Calculated properties

mBEEF gives BiSb5SeTe8 (Cm) a directional harmonic mean hole mass ⟨1/m_h*⟩⁻¹ of 0.181 m_e.

DFT (LDA) gives orthorhombic BaSnO2 (Pmmn) a directional harmonic mean hole mass ⟨1/m_h*⟩⁻¹ of 1.564 m_e.